Computed values

1. cesium lithium zinc selenide CsLiZnSe2 (I-4m2): HSE06 calculated direct band gap 2.98 eV
2. Hg2Ge3S7 (P2): r2SCAN calculated direct band gap 1.90 eV
3. silver manganese iron selenide AgMn2FeSe4 (I-4): HSE06 calculated direct band gap 1.57 eV
4. Rb3NiO2(O2)2 (P-1): r2SCAN+U calculated direct band gap 0.80 eV